We ran r2SCAN+D3(BJ) on In3GaSe4 in R3m (+0.8% uniaxial strain along [11-20]) (remark: without LO-TO splitting) and found that its highest optical phonon frequency at Γ is 261 1/cm.